Calculated properties

According to LDA, perovskite SrTiO3 with 1 La for Sr and 1 Al for Ti in 4 formula units (lowest arrangement found, (001) film at -3% biaxial strain, space group P2, pseudocubic axes a ≤ b) (remark: not checked against measurements; for one orientation of the dopants) has a lattice constant a of 3.711 Å, a b of 3.711 Å, a cell length c of 3.939 Å, a volume per f.u. of 54.23 Å^3 and an avg. ∠M–X–M (X = anion linking MX₆ octahedra) of 168.6 degrees.
According to rev-vdW-DF2 with spin-orbit coupling, a 5-layer-thick WS2 film stacked AbA-CaC-AcA-CaC-AbA (stacking notation starts at the bottom, capitals mark anions) (remark: not checked against measurements) has a VBM at Γ relative to the vacuum level above of -5.416 eV, a layer-projected weight of the valence band maximum (VBM) on layer 1 from the bottom of 7 %, a layer-projected weight of the valence band maximum (VBM) on layer 2 from the bottom of 26 %, a layer-projected weight of the valence band maximum (VBM) on layer 3 from the bottom of 34 %, a layer-projected weight of the valence band maximum (VBM) on layer 4 from the bottom of 26 % and a layer-projected weight of the valence band maximum (VBM) on layer 5 from the bottom of 7 %.
At the r2SCAN+rVV10 level, MeOH adsorbed on fluorinated monoclinic HfO2(001), with 7.6 bridging F per nm² (non-dissociative adsorption, θ = 0.95 nm⁻²) (remark: one of several forms of this termination; the surface is metastable, as it has a lower form) shows a shortest adsorbate–surface O–Hf distance of 2.24 Å, a shortest hydrogen bond (O-H···O), adsorbate H to acceptor of 1.91 Å, a largest change in d(C–O) from the free to the adsorbed molecule of 0.023 Å, a largest change in d(O–H) from the free to the adsorbed molecule of 0.023 Å and a largest change in d(C–H) from the free to the adsorbed molecule of -0.006 Å.
At the r2SCAN+rVV10 level, TiCl4/Au(111), clean surface (non-dissociative adsorption, θ = 0.86 nm⁻²) (remark: this method missed its lab check; the real surface's reconstruction is left out) shows an adsorption energy E_ads (negative = exothermic) of -0.68 eV.
At the r2SCAN on r2SCAN+rVV10 geometries level, a surface Ir atom (bonded to 9 Ir, and to S of the adsorbate; 0.1 Å above the adsorbate-free surface's top heavy atom) beside intact adsorbed MeSH on pristine iridium (111) substrate (θ = 0.98 nm⁻²) shows a Bader charge on Ir in the ground state of -0.01 e and a Bader atomic charge q(Ir) in the core-hole final state, hole charge counted of -0.16 e.
According to ωB97M-V/SMD//B3LYP-D4 with 12 explicit outer waters plus a DLPNO-CCSD(T) correction found without them, the aqueous equilibrium [Cu(OH)3(H2O)] ⇌ [Cu(OH)4]⁻ + H⁺ (remark: the same calculation in ωB97M-V/SMD missed its lab check; the method's mean absolute error on like measurements is 1.9 log units; a large T1 diagnostic) has a −log₁₀ K_a (T = 25 °C) of 6.1.
According to HSE06 on r2SCAN geometries, a Ga atom (bonded to 5 O at 1.86 to 2.13 Å) (the higher in coupling of 2 such) in amorphous In-Ga-Zn-O (In:Ga:Zn = 2:2:1) (pristine structure from quench run 5) (remark: such values missed their lab check; a learned potential made the glass) has a C_Q (e²qQ/h) of ⁷¹Ga of 12.6 MHz.
According to RPBE//rev-vdW-DF2, the CN(ads) layer on TiSi(210) (Si-term., b < c < a) (surface cell area 0.97 nm²) (remark: not checked against measurements) has an average formation energy ΔE_form per adsorbed species at 1.0 adsorbates/nm², with gaseous CH4, NH3 and H2 as references of 2.68 eV, an average formation energy ΔE_form per adsorbed species at 2.1 adsorbates/nm², with gaseous CH4, NH3 and H2 as references of 2.75 eV, an average formation energy ΔE_form per adsorbed species at 3.1 adsorbates/nm², with gaseous CH4, NH3 and H2 as references of 2.85 eV, an average formation energy ΔE_form per adsorbed species at 4.1 adsorbates/nm², with gaseous CH4, NH3 and H2 as references of 2.83 eV, an average formation energy ΔE_form per adsorbed species at 6.2 adsorbates/nm², with gaseous CH4, NH3 and H2 as references of 3.04 eV and an average formation energy ΔE_form per adsorbed species at 8.2 adsorbates/nm², with gaseous CH4, NH3 and H2 as references of 3.20 eV.